When K8OSe3 (I4/mmm, No. 139) is calculated with SCAN, the density ρ is 2.40 g/cc.

When CsIrPt5S10Te2 (P2/m, No. 10) is calculated with r²SCAN+rVV10, the density ρ is 5.74 g/cc, the energy above the convex hull of competing phases is 48 meV/atom and the cohesive energy E_c is 4.42 eV atom⁻¹.